DFT results

When P incorporated on the S sublattice (P_S) in Ga2S2Te [I4_1md] (1 in 12) is calculated with DFT (PBEsol) (remark: doubtful), the total magnetization of the cell is 0.331 μB and the maximum spin magnetic moment on a single atom is 0.054 μB.
We ran HSE06 hybrid DFT on As incorporated on the Se sublattice (As_Se) in a sheet of Sn3S4Se2 (25% As) (remark: doubtful: the k-mesh, or the interpolation on it, may be too coarse) and found that its total magnetization of the cell is 0.000 μB and its maximum spin magnetic moment on a single atom is 0.000 μB.
When Cs substituting for Sr (6-fold site) in Sr2RuAgO6 [R3] (1 in 8) is calculated with r2SCAN meta-GGA, the total magnetization of the cell is 3 μB and the maximum spin magnetic moment on a single atom is 1.403 μB.
We ran r2SCAN+rVV10 on a neutral vacant Sn site (Vac_Sn) in Na2MnSnSe4 [I-4] (32-atom cell) and found that its total magnetization of the cell is 0.000 μB and its maximum spin magnetic moment on a single atom is 3.863 μB.
When P incorporated on the S sublattice (P_S) (next to 4 Zn) in MgZn2S3 [P31m] (1 in 18) is calculated with DSH, the total magnetization of the cell is 1 μB and the maximum spin magnetic moment on a single atom is 0.267 μB.
When O incorporated on the P sublattice (O_P) (next to 3 Al and 1 In) in ordered In0.25Al0.75P0.5As0.5 [Cm] (1 in 8) is calculated with DFT (PBEsol) (remark: doubtful: it relaxed to a cell whose proportions differ from the given one's by over 8%), the total magnetization of the cell is 0.833 μB and the maximum spin magnetic moment on a single atom is 0.119 μB.
We ran DFT (PBEsol) on Mn substituting for Hf in SrHfO3 [Pnma] (1 in 8) and found that its total magnetization of the cell is 3 μB and its maximum spin magnetic moment on a single atom is 2.526 μB.
When Rh incorporated on the Ge sublattice (Rh_Ge) in half-Heusler TiPtGe (1 in 8) is calculated with r2SCAN+D3(BJ) (remark: doubtful), the total magnetization of the cell is 0.982 μB and the maximum spin magnetic moment on a single atom is 0.574 μB.